Calculated properties

Q: What does r2SCAN+rVV10 give for Cd(0001) on Al2O3(01−12) (corundum structure)?
A: The interface spacing is 2.67 Å.

Q: What does r2SCAN+rVV10 give for Cd(0001) on Al-ended Ti2AlC(0001) (211 MAX structure)?
A: The W_sep is 1.39 J m⁻², the work of adhesion (capped at twice the metal surface energy) is 0.919 J m⁻², the θc is 0 deg and the interface spacing is 2.48 Å.

Q: What does r2SCAN+rVV10 give for W(110) on ZnO(10−10) (wurtzite structure) (remark: this method failed a lab check: a work of adhesion's change between two substrates)?
A: The W_sep is 2.36 J m⁻², the work of adhesion (capped at twice the metal surface energy) is 2.36 J m⁻² and the θc is 113 deg.

Task: estimate the r2SCAN+rVV10 result for a film of PrCd(110) (Pm-3m) on KF(100) (Fm-3m), lattice match 2 (remark: this method failed a lab check: work of separation).
Answer: W_sep 0.507 J m⁻²

Q: What does r2SCAN+rVV10 with HSE06 band edges give for KSmS2(10-14) (R-3m) on top of CuInSe2(110) (I-42d) (remark: 4f levels left out)?
A: The ΔEv (KSmS2 relative to CuInSe2) is -1.22 eV and the ΔEc (KSmS2 relative to CuInSe2) is 1.13 eV.

Q: What does r2SCAN+rVV10 give for P63/mmc Ta2AlC(0001) on P-4m2 HgCdTe2(100) [zincblende (110)]?
A: The shortest interfacial contact distance is 2.72 Å and the interface dipole barrier is 0.961 eV.

Q: What does r2SCAN+rVV10 give for a film of CaZn2As2(0001) (P-3m1) on SrF2(111) (Fm-3m)?
A: The W_sep is 0.854 J m⁻², the shortest interfacial contact distance is 2.14 Å and the interface dipole barrier is 1.49 eV.

Q: What does r2SCAN+rVV10 with HSE06 band edges give for Bi4Ge3O12(100) (I-43d) on top of NiSi3P4(100) (I-42m)?
A: The ΔEv (Bi4Ge3O12 relative to NiSi3P4) is -1.58 eV and the ΔEc (Bi4Ge3O12 relative to NiSi3P4) is 2.09 eV.

Task: estimate the r2SCAN+rVV10 with HSE06 band edges result for CrI3(0001) (R-3) on top of WSe2(0001) (P6_3/mmc).
Answer: ΔEv (CrI3 relative to WSe2) -0.749 eV and ΔEc (CrI3 relative to WSe2) -0.685 eV

Q: What does r2SCAN+rVV10 with HSE06 band edges give for Ba2TiSi2O8(110) (P4bm) on top of AlN(10-10) (P6_3mc)?
A: The ΔEv (Ba2TiSi2O8 relative to AlN) is -1.74 eV and the ΔEc (Ba2TiSi2O8 relative to AlN) is -1.52 eV.

Task: estimate the r2SCAN+rVV10 result for P-6m2 TaN(10-10) on R-3m BaTiF6(11-20) (remark: this method failed a lab check: work of separation).
Answer: W_sep 0.423 J m⁻²

Q: What does r2SCAN+rVV10 give for Fm-3m ZrN(100) on F-43m InP(110)?
A: The shortest interfacial contact distance is 2.68 Å and the interface dipole barrier is -2.49 eV.